{"compound": "substrate-free ultrathin film of anatase-type TiO2 (parent space group I41/amd, (101) orientation, 6 cation layers)", "system": "2×1 cell, bare, doped with 2 La for Ti and 1 O vacancy per 39 Å² cell, dopants in the second cation layer", "method": "LDA on r2SCAN+rVV10 geometries", "remark": "not checked against measurements", "solution energy (taking up hexagonal La2O3 and giving off rutile TiO2) [eV per La]": 0.611, "change on doping in the vacuum-level step (face near the dopants minus far face) [eV]": -0.30}
{"compound": "a free-standing (010) film of 6 cation layers cut from polar orthorhombic (Pca21) HfO2", "system": "polar axis c, 2×1 cell, bare, doped with 1 La for Hf and 1 interstitial H per 53 Å² cell, dopants in the second cation layer at the face with the higher vacuum level before doping", "method": "one-shot HSE06 on r2SCAN+rVV10 orbitals and geometries", "remark": "not checked against measurements", "solution energy (taking up hexagonal La2O3 and H2O and giving off monoclinic HfO2) [eV per La]": -0.837}
{"compound": "a free-standing (111) film of 6 cation layers cut from monoclinic (P21/c) Hf0.5Zr0.5O2", "system": "Hf and Zr in alternate planes, bare, doped with 2 La for Hf and 1 O vacancy per 49 Å² cell, dopants in the outermost cation layer", "method": "LDA on r2SCAN+rVV10 geometries", "remark": "not checked against measurements", "solution energy (taking up hexagonal La2O3 and giving off monoclinic HfO2) [eV per La]": -0.801, "change on doping in the vacuum-level step (face near the dopants minus far face) [eV]": -0.58}